Crystal  Case  Method  Remark  Activation energy (E_a) relative to the adsorbed reactant state [eV]  Change in apparent activation energy relative to the clean surface, both measured from the gas phase [eV]
reaction Ru(acac)2(CO)2* → Ru(acac)2(CO)* + CO* on Ru(0001) precovered with 5.7 NH per nm²  1.59 nm² cell, acac: acetylacetonate  rev-vdW-DF2  this method missed its lab check on clean surfaces' barriers  0.11  0.71